First-principles data

We ran r²SCAN+rVV10 on the etch step CH2F2(g) → CH2F (on 1 O) + F (on 2 Zn) (CH2F2 breaking its C-F bond) on bare amorphous InGaZnO4 (1.16 nm² cell) (remark: one patch of a glass that a learned potential made) and found that its dipole change Δμ per cell along the outward surface normal (adsorbed-product state minus starting surface) is 0.37 e Å.
We ran ωB97M-V//ωB97X-D3(BJ) on the gas-phase ion-pair dissociation e⁻ + VOBr$_2$ → VOBr⁺ + Br⁻ + e⁻ (remark: not checked against measurements) and found that its thermodynamic threshold (T = 0 K) is 8.74 eV.